HSE12s gives Sr3CuAg2As3 [R32] (-2% biaxial strain in the (10-10) plane) a mean atomic volume of 23.9 Å³/atom.